First-principles data

adsorbed N2 on Rh(111) with preadsorbed Cl at 6.0 atoms/nm², 1.01 nm² cell
functional: RPBE//rev-vdW-DF2
remark: the same calculation in rev-vdW-DF2 missed its lab check on clean surfaces
adsorption energy (negative if bound): -0.09 eV
change in adsorption energy from the clean surface (positive if weaker): 0.11 eV

IrCp(CO)2 adsorbed on Ir(211) precovered with 7.7 O per nm², 1.82 nm² cell
functional: RPBE//rev-vdW-DF2
remark: the same calculation in rev-vdW-DF2 missed its lab check on clean surfaces; an adsorbed state may be short-lived
adsorption energy (negative if bound): 0.78 eV

HNMe2 adsorbed on β-Si3N4(0001) with 6.0 Cl and 6.0 NH per nm², coverage 0.67 per nm², intact
functional: RPBE-D3//r²SCAN+rVV10
remark: not checked against measurements
adsorption energy (negative if bound): -0.29 eV

GaEt3 adsorbed on fluorinated β-Ga2O3(010), with 2.9 terminal F and 8.7 bridging F per nm², coverage 0.73 per nm², intact
functional: rev-vdW-DF2//r²SCAN+rVV10
remark: not checked against measurements; the surface is metastable, as it has a lower form; at best metastable, as a reacted form is lower in r2SCAN+rVV10
adsorption energy (negative if bound): -1.03 eV

Si3H8 adsorbed on Si-terminated NbSi2(10-12) precovered with 16.3 F per nm², 1.53 nm² cell
functional: rev-vdW-DF2
remark: this method missed its lab check on clean surfaces; the surface itself rearranges; the layer rearranges into a lower form than its reference; it may split as it lands; the layer has a lower arrangement that the search missed; may include a further rebuilding of the surface
adsorption energy (negative if bound): -0.45 eV

Sn(NMe2)4 adsorbed on bare θ-TaN(0001), ending in Ta, coverage 1.12 per nm², intact
functional: vdW-DF2
remark: the same calculation in r2SCAN+rVV10 missed its lab check; the surface is metastable, as it has a lower form; at best metastable, as a reacted form is lower in r2SCAN+rVV10
adsorption energy (negative if bound): -0.73 eV

NF3 adsorbed on OH/H2O-terminated GaN(0001), 3 OH and 1 H2O per 4 top Ga atoms, coverage 0.95 per nm², intact
functional: ωB97M-V//r²SCAN+rVV10
remark: not checked against measurements; the slab has an unscreened polarization field; the surface is metastable, as it has a lower form; at best metastable, as a reacted form is lower in r2SCAN+rVV10
adsorption energy (negative if bound): -0.21 eV

I* on Ni/Si-terminated NiSi(111) with 1.7 CH2CHCH2* per nm², 1.16 nm² cell
functional: RPBE//rev-vdW-DF2
remark: the same calculation in rev-vdW-DF2 missed its lab check on clean surfaces
adsorption energy (negative if bound): -2.38 eV
change in adsorption energy from the clean surface (positive if weaker): -0.05 eV

HBr adsorbed on bare Nb(110), coverage 0.81 per nm², intact
functional: r²SCAN+rVV10
remark: this method missed its lab check; at best metastable, as a reacted form is lower in r2SCAN+rVV10
adsorption energy (negative if bound): -0.44 eV

SiCl4 adsorbed on Co/Si-terminated CoSi(100) precovered with 1.3 iPr-amd per nm², 1.56 nm² cell, iPr-amd: N,N'-diisopropylacetamidinate
functional: optB88-vdW//rev-vdW-DF2
remark: the same calculation in rev-vdW-DF2 missed its lab check on clean surfaces
adsorption energy (negative if bound): -0.66 eV

SiCl4 adsorbed on Si-terminated IrSi(011) (axes b < a < c) precovered with 3.8 PF3 per nm², 1.57 nm² cell
functional: r²SCAN+rVV10//rev-vdW-DF2
remark: the same calculation in rev-vdW-DF2 missed its lab check on clean surfaces
adsorption energy (negative if bound): -0.50 eV
change in adsorption energy from the clean surface (positive if weaker): 0.03 eV

Al(CH3CH(CH2)CH3)2(dmap) adsorbed on Al/Cu-terminated θ-CuAl2(101), dmap: 1-dimethylamino-2-propoxide
functional: r²SCAN+rVV10//rev-vdW-DF2
remark: the same calculation in rev-vdW-DF2 missed its lab check
adsorption energy (negative if bound): -1.90 eV
formation energy (against Al(s), CH4(g), H2O(g), NH3(g) and H2(g)): 7.30 eV